[r2SCAN+rVV10] Zn_3 adsorbed on C54-phase TiSi2(001), clean surface, putative ground state, reactive adsorption included (remark: this method missed its lab check; may include a change of the surface itself; it reacts with the surface, and a lower structure may well be missing; the thin slab distorts; the surface is metastable, as it has a lower form): energy released per atom when isolated adatoms aggregate into the cluster (positive if exothermic) = -0.16 eV